Computed values

Formula, Case, Functional, "min. Mg-Ir interatomic distance, d_min [angstrom]", q_Bader(Mg solute) [e], Expansion normal to the boundary relative to the clean boundary [angstrom]
Mg at the Σ3(112)[1-10] symmetric tilt GB in fcc Ir, "solute in place of Ir, solute density per area 1.38 nm⁻²", DFT-r2SCAN, 2.68, 1.64, 0.00